Crystal; Space group; Case; Functional; Result
hafnium disulfide; C2/m, #12; -; optB88-vdW; reciprocal of the direction-averaged inverse hole effective mass 0.788 m₀
beta-barium hexafluorozirconate; -; (110) surface, 15.8-Å-thick slab; DFT (PBEsol); ionization potential (IP) 8.38 eV
CsRb2MgBr5; Immm, #71; (100) surface, 7.9-Å-thick slab; DFT-LDA; CBM depth below vacuum 2.10 eV
Sr3Zn3Ga; P-1, #2; -; r2SCAN meta-GGA; near-Fermi-level density of states (DOS, window half-width ≈ 0.4 eV) 0.624 states/eV per atom
MnPt4Ni5; P4/m, #83; (110) surface, 8.4-Å-thick slab; SevenNet-l3i5 (machine-learned potential); surface energy γ 2.06 J/m2
Ca3Pd4Sn2; C2/m, #12; Ga_Sn, on 1 of 8 sublattice sites; HSE06 hybrid DFT; near-Fermi-level density of states (DOS, window half-width ≈ 0.4 eV) 0.356 states/eV per atom
Bi3SbTe2; C2/c; -; BEEF-vdW; near-Fermi-level density of states (DOS, window half-width ≈ 0.4 eV) 0.598 states/eV per atom
Gd2Tl; P63/mmc; -; HSE06 hybrid DFT; "near-Fermi-level density of states (DOS, window half-width ≈ 0.2 eV) 0.622 states/eV per atom; electron spin polarization in an energy window around EF 49.11 %; maximum site-projected spin moment 7.617 μB"
hexagonal yttrium oxide; P-3m1, #164; Na_Y, on 1 of 18 sublattice sites; r2SCAN meta-GGA; substitution energy 9.24 eV
CaYPt4Sn2; P-6m2, #187; (11-20) surface, 4.5-Å-thick slab; r2SCAN meta-GGA; work function φ 3.73 eV
YMnGe; P4/nmm, #129; -; DFT (PBEsol); formation enthalpy -0.57 eV/atom
NiAgCu2Al6; P3m1; (11-20) surface, 4.1 Å film; DFT (PBEsol); surface energy γ 1.25 J/m2